{"formula": "unsupported 6-cation-layer Hf0.5Zr0.5O2 (001) slab cleaved from the tetragonal P42/nmc phase", "case": "bare slab biaxially strained by +1.5%, Hf and Zr on alternating cation planes, indices based on a 3.6 × 3.6 × 5.2 Å unit cell", "xc": "one-shot HSE06 on r²SCAN+rVV10 orbitals and geometries", "remark": "this method missed its lab check; it may have no barrier to the lower form; only metastable; the k-mesh can miss a band edge", "bulk-referenced ionization potential (average of the two surfaces) [eV]": 8.65}